Compound, Space group, Case, Theory, Remark, Result
the gas-phase reaction FeCpCl(CO)2 → FeCpCl(CO) + CO, -, -, ωB97M-V//PBE0-D3(BJ), "this method missed its lab check; unsure, as CCSD(T) disagrees; a ground state's spin is unsure", "reaction enthalpy for bond cleavage at 298 K 80.2 kJ/mol; free energy change ΔG for the reaction at 298 K, 1 bar 27 kJ/mol; free energy change ΔG for the reaction at 500 K, 1 bar -9 kJ/mol; free energy change ΔG for the reaction at 700 K, 1 bar -45 kJ/mol"
Rh, Fm-3m, "Au on Rh's site at the 1/2⟨110⟩ edge dislocation, Burgers vector 1/2⟨110⟩, line along ⟨112⟩, glide plane (111), one defect per 9.3 Å of line", PBEsol, -, "d_NN(Au) at the dislocation core 2.64 Å; net charge of Au at the dislocation core from Löwdin population analysis 0.46 e; distance of the lowest-energy site from the dislocation core centre 4.4 Å; excess Voronoi volume of the lowest-energy site, evaluated in the undecorated dislocation core 7.6 %"
β-Ga2O3, -, "As dopant on an O site (As_O), on the O site with 3 Ga neighbours at a mean 1.87 Å, net spin 1 μB at charge +2 and 0 μB at charge +1, in a metastable form at charge +2", HSE06, one charge is never the lowest (negative U), (+2/+1) charge transition level above the VBM 1.24 eV; (+2/+1) charge transition level below the CBM 2.97 eV
amorphous SiO2 surface with an OH density of 4.1 nm⁻², -, "tetrakis(ethylmethylamido)hafnium adsorbed on a full inhibitor layer of trimethoxy(propyl)silane (bound by Si(nPr)(OMe)3 + H* → SiC5H13O2* + CH4O; 2.8 per nm²), less one molecule per cell,, 1.45 nm² cell, gas at 10 Pa", transition-state theory on r2SCAN+rVV10, not checked against measurements; crowded by its periodic images; one patch of a glass that a learned potential made; the slab has a lower form; with estimated vibrations, "log10 of the equilibrium fractional coverage of the molecular (non-dissociated) precursor state at 250 °C, ignoring its reactions -5.9"
gaseous CoO(OH)2⁺, -, "rearranged, cation of: dihydroxooxocobalt", ωB97M-V//ωB97X-D3(BJ), spin-contaminated, 2S+1 (ground state) 3
[Zn(HSO4)(H2O)5]⁺(aq) = [Zn(SO4)(H2O)5](aq) + H⁺(aq), -, "ligand, in any protonation state: sulfate", ωB97M-V/SMD//B3LYP-D4 with no outer waters and a literature proton hydration energy, this method missed its lab check; the method's mean absolute error on like measurements is 4.1 log units, "−log K_a at 25 °C -3.6; standard free energy of reaction (ΔG°_r, 25 °C) -20.5 kJ/mol"
P occupying a Si site at the coincidence-site-lattice Σ5 (210)[001] symmetric tilt boundary in fluorite NiSi2, -, "substituting on the most compressed Si site, one solute atom per 1.30 nm²", r2SCAN, not checked against measurements, impurity segregation energy with respect to a substitutional lattice site in bulk NiSi2 (negative if bound) -0.03 eV
pristine TiN(100), -, "reaction SiMe2(tBu)(NMe2) → C8H20NSi* + H* (by C-H scission, with the H going to the surface's N; SiMe2(tBu)(NMe2) = (tert-butyl)(dimethylamino)dimethylsilane), 1.16 nm² cell", r2SCAN+rVV10, -, H–N separation at the saddle point for the bond that forms 1.25 Å; C–H separation at the saddle point for the bond that breaks 1.55 Å; lower bound on the saddle-point imaginary frequency 1196 cm⁻¹
C, Fd-3m, interstitial Mg, r2SCAN with HSE06 band edges, the carriers may be the host's own; a lower state may be missing; an unsure finite-size correction; such peaks were too low in GaN, PL peak position for radiative electron capture by the +2 charge state 1.81 eV
reaction IrCp(CO)* → Ir(Cp)* + CO* on Ir(211), -, -, r2SCAN+rVV10//rev-vdW-DF2, the same calculation in rev-vdW-DF2 missed its lab check, E_a from the adsorbed reactant 0.57 eV
Pca2₁ Hf0.25Zr0.75O2 with an uncompensated oxygen-vacancy concentration of 4.69% of the O sublattice, -, "stress-free, one quasi-random Zr24Hf8O61 cell, uniform polarization reversal through the tetragonal structure", HSE06 on r2SCAN+rVV10 geometries, -, calculated band gap E_g (at the transition state) 1.94 eV
Cu, Fm-3m, "B-O pair (interstitial B and interstitial O), 108-site supercell", RPBE on rescaled r2SCAN geometries, "not checked against measurements; the lone B has another site of nearly the same energy; only an order of magnitude, with no vibrational entropy", log10 of the equilibrium association constant K = [XY]/([X][Y]) in dilute solution at 100 °C (pair and free-solute concentrations per host atom) 6.4; log10 of the equilibrium association constant K = [XY]/([X][Y]) in dilute solution at 400 °C (pair and free-solute concentrations per host atom) 4.0
single K atom on free-standing monolayer 1H-MoTe2 with one Te of the top layer substituted by O, -, -, r2SCAN+rVV10, not checked against measurements, "permeation barrier through the sheet from the upper side, relative to the adsorption site where the atom lands 5.33 eV; out-of-plane diffusion barrier across the sheet from the bottom side, from the landing site 4.65 eV"
amorphous Al2O3 surface with an OH density of 7.2 nm⁻², -, "reaction [C6H6N]* + MoOCl4 → Cl* + [C6H6N]MoOCl3 at a full inhibitor layer of aniline (bound by aniline + OH* → C6H6N* + H2O; 4.5 per nm²), 1.11 nm² cell, gas at 10 Pa", transition-state theory on optB88-vdW//r2SCAN+rVV10, "not checked against measurements; a higher saddle may lie on the way; from a constrained structure, not a true saddle; one patch of a glass that a learned potential made; the adsorbed precursor is ionized, so this holds only at about one per cell; the constraint may raise the top; the slab has a lower form; with estimated vibrations", "log k (base 10, k in s⁻¹) for the surface reaction from the adsorbed state at 400 °C -15.1"
wurtzite GaN, -, "Pt dopant on a Ga site (Pt_Ga), charge 0, spin 3/2, about C3v symmetry, nucleus: Ga with 4 N at 1.93 to 1.95 Å, 3.2 Å from the atom with the most spin, mean of 3 alike", HSE06, "the sign means little, as η is near 1", e²qQ/h for ⁶⁹Ga 4.71 MHz; quadrupole asymmetry parameter 0.97
amorphous Si3N4 with 4.3 NH2 and 4.3 NH per 100 Å² of surface, -, "tris(tert-butoxy)(hydroxy)silane adsorbed, 1.16 nm² cell", transition-state theory on ωB97M-V//r2SCAN+rVV10, not checked against measurements; crowded by its periodic images; one patch of a glass that a learned potential made; the slab has a lower form, "Arrhenius activation energy of molecular desorption at 250 °C 1.43 eV; lg(k_des/s⁻¹), molecular desorption, T = 150 °C 2.6; lg(k_des/s⁻¹), molecular desorption, T = 250 °C 5.8; lg(k_des/s⁻¹), molecular desorption, T = 350 °C 8.1; lg(k_des/s⁻¹), molecular desorption, T = 450 °C 9.6"
vapor-phase conversion of GaF3 and Zn(C2H5)2 into Ga(C2H5)F2 and Zn(C2H5)F by exchange of ligands, -, -, collision theory for hard spheres 5 Å across, "not checked against measurements; no saddle was found, and the real rate may be far lower; the pair may be trapped as a complex", decadic logarithm of an upper limit on the reaction rate constant in cm³ per molecule per second at 100 °C in the high-pressure limit -9.6; decadic logarithm of an upper limit on the reaction rate constant in cm³ per molecule per second at 200 °C in the high-pressure limit -9.5; decadic logarithm of an upper limit on the reaction rate constant in cm³ per molecule per second at 300 °C in the high-pressure limit -9.5; decadic logarithm of an upper limit on the reaction rate constant in cm³ per molecule per second at 400 °C in the high-pressure limit -9.4
breaking of the silicon-silicon bond in Si(OH)3-SiH2OH (a molecular model of silicon) by the HF2⁻ ion in water, -, "3 further explicit waters, etchant at 1 mol/L, associative path", LC-ωPBE-D3(BJ)/SMD//B3LYP-D4, this method missed its lab check; the change with temperature is unreliable, lg(k/s⁻¹) per bond from Eyring theory at 80 °C and c(etchant) = 1 mol/L -1.6
ligand-exchange equilibrium [Si(OH)4] + C4H6O5 ⇌ [Si(C4H4O5)(OH)2(H2O)] + H2O in water, -, "ligand, in any protonation state: L-malate", ωB97M-V/SMD//B3LYP-D4 with 12 explicit outer waters plus a DLPNO-CCSD(T) correction found without them, "not checked against measurements, and ωB97M-V/SMD's mean absolute error on binding constants is 1.8 log units", log10(K_eq) at T = 25 °C -2.4
polar Pca2_1 Hf0.5Zr0.5O2(001) slab between the (110) faces of two molybdenum electrodes shorted together, -, "8 cation planes thick, ordered alloy, bcc Mo strained to fit the film, abrupt single-domain model, polarization counted from cubic fluorite, polarized from bottom to top, with one O vacancy in the outermost layer at the bottom interface, one per 79 Å², neutral cell", PBEsol with a finer k-mesh on r2SCAN+rVV10 geometries, not checked against measurements, "VFE (uncorrected, relative to O2 at 0 K) 4.19 eV"
the reaction AlFI2* → AlI2* + F* on Al/Co-terminated CoAl(110), -, -, rev-vdW-DF2, "the barrier may be too low, as DFT didn't follow the whole path", "aluminum-fluorine distance in the activated complex (bond being broken) 2.91 Å; rigid-slab imaginary frequency at the first-order saddle point, given as a positive number 99 cm⁻¹; net adsorbate charge at the transition state from Bader analysis -0.79 e; ZPE correction to the forward barrier -0.04 eV"
non-polar Pbcn phase of HfO2, -, "clamped to the polar phase's (001) plane at +1% biaxial strain, in its own lowest orientation", r2SCAN+rVV10, -, effective coordination of Hf atoms 5.9; average length of bonds to Hf 2.100 Å; effective coordination of O atoms 3.0; average length of bonds to O 2.100 Å
"(La,Ga):ZrO2, tetragonal P42/nmc, 6.25% La plus 6.25% Ga cation-site substitution with compensating vacancies on 3.12% of O sites", -, "stress-free, one quasi-random Zr28La2Ga2O62 cell", r2SCAN, "not checked against measurements; the tetragonal cell is distorted, and is tetragonal only on average", average high-frequency dielectric constant ε_∞ 4.92
clean W(110), -, "reaction Hf(NMe2)4 → C8H23HfN4* + H* (by C-H scission; Hf(NMe2)4 = tetrakis(dimethylamido)hafnium) at a full inhibitor layer of butanoic acid (bound by nPrCOOH → C4H7O* + O* + ½ H2; 4.0 per nm²), 1.48 nm² cell, gas at 10 Pa", transition-state theory on rev-vdW-DF2//r2SCAN+rVV10, "not checked against measurements; a product has no bond to the surface, and might desorb; an unconfirmed saddle; with estimated vibrations", log10(k_rev/s⁻¹) at 250 °C 10.7